Computed values

Formula & Method & Remark & Result \\
\hline
Ge₃₉Te₃₄Sb₂₇ glass & r2SCAN+rVV10 & a learned potential made the glass & material density 5.748 g/cc; Young modulus 35.035 GPa; ⟨CN⟩ 3.170; average bond distance 2.716 Å; formation energy relative to the pure elements 0.095 eV atom⁻¹ \\
Si₀.₅₆Al₀.₄₄O₁.₅₅N₀.₁₅ glass & r2SCAN+rVV10 & a learned potential made the glass & material density 2.646 g/cc; Young modulus 102.425 GPa; mean cation coordination number 4.140; average bond distance 1.712 Å; formation energy relative to the pure elements -2.832 eV atom⁻¹ \\